{"compound": "Zn3MgSe3Te", "space_group": "Pmm2", "method": "PBEsol", "average electron effective mass [m_e]": 0.11}